Simulation summary

ωB97X-D3(BJ) run on product adduct in the gas-phase ligand-exchange reaction of WBr5 with AlI3 to give WBr4I and AlBrI2, doublet state finished: Al–Br distance (bond formed in the reaction) = 2.38 Å, aluminum-bromine bond order from Mayer analysis for the bond that the reaction forms = 0.75